Simulation summary

ordered Sr2.5Ca0.5SiO5 (space group #15) by hybrid DFT (HSE06) => formation energy -3.04 eV per atom